Calculated properties

When the dissociation of an isolated MnI(CO)₅ molecule into Mn(CO)₅ and I⁻ upon capture of a free electron is calculated with B2GP-PLYP-D3(BJ)//ωB97X-D3(BJ) (remark: not checked against measurements), the thermochemical threshold energy at 0 K is -1.15 eV.
We ran r²SCAN with semicore states on an O atom (bonded to 3 In and 1 Zn at 2.00 to 2.27 Å) in amorphous multicomponent oxide with In, Ga and Zn cations in a mole ratio of 5:1:6 (quenched, defect-free, sample ID 1) (remark: such values missed their lab check; a learned potential made the glass) and found that its quadrupole coupling C_Q of ¹⁷O is 1.75 MHz.
We ran r²SCAN+rVV10 on a free-standing (101) film of 8 cation layers cut from polar orthorhombic (Pca21) ZrO2 (polar axis c, with 1 × (O replaced by 2 F) on each face per 37 Å² cell, faces named by its polarization as cut) (remark: not checked against measurements; the film left that phase as it relaxed, and what it became depends on the search) and found that its mean cation Bader charge in cation layer 1 (counted from the polarization's positive face) is 2.68 e, its mean cation Bader charge in cation layer 2 (counted from the polarization's positive face) is 2.68 e, its mean cation Bader charge in cation layer 3 (counted from the polarization's positive face) is 2.68 e, its mean cation Bader charge in cation layer 4 (counted from the polarization's positive face) is 2.68 e, its mean cation Bader charge in cation layer 5 (counted from the polarization's positive face) is 2.68 e and its mean cation Bader charge in cation layer 6 (counted from the polarization's positive face) is 2.68 e.
When the gas-phase dissociation SnHMe → SnMe + H is calculated with ωB97M-V//ωB97X-D3(BJ) (remark: not checked against measurements), the bond dissociation energy at 0 K is 2.59 eV.
We ran HSE06 ΔSCF on r²SCAN+rVV10 geometries on an O atom (in C10H14IrO4; bonded to C and Ir; O-C 1.29 Å, O-Ir 2.05 Å) of the adsorbed product of the step O-H* + Ir(acac)3 → O-Ir(acac)2* + Hacac on hydroxylated α-Al₂O₃(0001) (15.3 bridging OH/nm²) (coverage 0.73 × 10¹⁴ cm⁻²) (remark: not checked against measurements; the product may have lower forms) and found that its core-level O 1s binding-energy shift (relative to O bonded to C and Ir in gaseous Ir(acac)3) is -1.17 eV.
When the etch step (*CH2)2(*O)SiF + H(g) → (*CH2)(*O)SiF• + *CH3 (H• breaking the Si-C back bond, from the C side; CH2 in place of two of the site's O neighbours) on α-cristobalite SiO2(101) with 4.9 single silanols per nm² (1.63 nm² cell) is calculated with r²SCAN+rVV10 (remark: the product probably lies well above its usual form), the length of the new C-H bond in the product is 1.10 Å.
We ran r²SCAN+rVV10 on the etch step (*Si)GeHCl2 + HCl(g) → *SiH + GeHCl3(g) (HCl breaking the last Ge-Si back bond) on H/Si(111) at a coverage of one H on every top-layer Si atom (lateral cell size: 1.15 nm²) (remark: not checked against measurements) and found that its adsorption energy before reaction (negative if bound) is -0.25 eV, its reaction energy (from the separated reactants to the separated products) is -0.05 eV, its reaction energy (from the separated reactants to the adsorbed products, before desorption) is -0.31 eV and its desorption energy of the gaseous product is 0.26 eV.
When Y,F-codoped polar orthorhombic ZrO₂ (Pca2₁) with Y on 3.12% of cation sites and F on 1.56% of anion sites (zero external stress, one Zr₃₁YO₆₃F SQS supercell, one domain, index 1 for the long axis and 3 for the polar axis, pointing along P relative to fluorite) is calculated with r²SCAN (remark: not checked against measurements), the elastic constant C11 is 349 GPa, the elastic constant C22 is 382 GPa, the elastic constant C33 is 376 GPa, the elastic constant C23 is 126 GPa, the elastic constant C13 is 102 GPa and the elastic constant C12 is 135 GPa.
We ran CCSD(T) with measured sublimation enthalpies on the reaction MoF5(g) + 5/2 chd(g) → Mo(s) + 5/2 C6H6(g) + 5 HF(g) (chd: 1,3-cyclohexadiene) and found that its reaction enthalpy at 298 K is -1.66 eV.
When (Mg, Ti)-codoped w-GaN with Mg on 4.17% and Ti on 4.17% of cation sites (zero stress, one Ga₄₄Mg₂Ti₂N₄₈ special quasirandom structure (SQS)) is calculated with GGA-PBEsol (remark: not checked against measurements), the static permittivity perpendicular to c (at fixed strain) is 10.44 and the static permittivity along c (at fixed strain) is 11.72.
When tetragonal (P4mm) PbTiO₃(001) sandwiched between short-circuited Pt(001) electrodes (16 cation planes thick, ending in TiO2 below and PbO above, fcc Pt strained to fit the film, abrupt single-domain model, polarized away from the top interface, at the interface that the polarization points away from) is calculated with r²SCAN+rVV10 (remark: not checked against measurements), the distance from the film's outermost cations to the electrode's first plane is 2.59 Å, the buckling of the electrode's first plane is 0.34 Å, the Bader charge of the nearer half of the electrode is 0.72 e/nm², the mean Bader charge of the film's outermost O is -1.08 e and the greatest height of the film's O beyond its outermost cations is 0.41 Å.
We ran r²SCAN+rVV10 on SnCl4 adsorbed on H-passivated Ge(100)-2×1 with each dimer atom bonded to one H (1.28 nm² periodic slab model) (remark: not checked against measurements) and found that its molecular adsorption energy (negative if bound) is -0.45 eV.